Calculated properties

Ni3Co7Fe2 in Cm, No. 8 by HSE12s => density of states N(E) averaged over approximately E_F ± 0.4 eV 0.222 states/eV per atom, spin polarization near the Fermi level -16.58 %, largest local magnetic moment (spin contribution) 3.330 μB
Zr6CN4O in C2, No. 5 by r²SCAN+SOC => computed bandgap energy 0.00 eV
L21 AlFeNi2 by DFT-r2SCAN => density of states N(E) averaged over approximately E_F ± 0.2 eV 0.793 states/eV per atom, ⟨v_F⟩ 3.640 10⁵ m/s, spin polarization near the Fermi level -57.98 %, largest local magnetic moment (spin contribution) 3.254 μB
ZnGeO3 in R32, No. 155 by SevenNet-l3i5 (machine-learned potential) => elastic stiffness c44 58.64 GPa, Poisson's ratio ν_H in the Hill approximation 0.351, longitudinal wave speed c_L in a polycrystal 6.565 km/s, v_t (polycrystal) 3.147 km/s, Debye temperature Θ_D from the average sound velocity 485.1 K
SnBa2P2 in Immm, No. 71 by DFT-r2SCAN => mean atomic volume 28.7 A^3/atom
RuPt8 in I4/mmm by DFT-r2SCAN => density of states N(E) averaged over approximately E_F ± 0.2 eV 1.707 states/eV per atom
Sr5CaO6 in C2/m by DFT-HSE06 => mean atomic volume 16.7 A^3/atom
Hf2FeMg in P4/mmm by DFT-PBEsol => lowest ω_opt(Γ) (< 0 if imaginary) 39.92 cm-1
ordered Hf0.75Zr0.25Ru in C2/m, No. 12 by DFT-r2SCAN => density of states N(E) averaged over approximately E_F ± 0.4 eV 0.253 states/eV per atom
CdNb2O6 in Pbcn by DFT-r2SCAN => harmonic mean of the directional hole effective masses 1.959 m₀
Zn6Pd2Cr in C2/m, No. 12 by MS-PBEl => density of states N(E) averaged over approximately E_F ± 0.2 eV 0.345 states/eV per atom, spin polarization near the Fermi level 15.77 %, largest local magnetic moment (spin contribution) 3.612 μB
Mn2UGe2 in I4/mmm, No. 139 by HLE17 (remark: doubtful) => density of states N(E) averaged over approximately E_F ± 0.2 eV 0.948 states/eV per atom, spin polarization near the Fermi level -34.70 %, largest local magnetic moment (spin contribution) 3.555 μB
HgCu2GeS4 in Ama2, No. 40 by optB88-vdW => computed bandgap energy 0.00 eV; vs measured: HgCu2GeS4 (high-temperature orthorhombic, Pmn21): band gap = 1.6 eV
L12 Co3Ti in Pm-3m, No. 221 by DFT-PBEsol (remark: doubtful) => density of states N(E) averaged over approximately E_F ± 0.2 eV 1.144 states/eV per atom, spin polarization near the Fermi level -68.67 %
CsBiS2 in R3m by DFT (LDA) => mean atomic volume 28.9 A^3/atom
AlAuSe2 in I-42d, No. 122 by DFT-HSE06 => computed bandgap energy 1.17 eV